First-principles data

With HSE, we obtain for the (11-20) surface plane of In4HgP4S (space group R3m, #160) (thickness t = 6.2 Å) an EA of 4.27 eV.
With HISS+SOC, we obtain for the (11-20) surface plane of Ga4ZnAs4S (space group R3m, #160) (thickness t = 4.0 Å) an EA of 3.43 eV.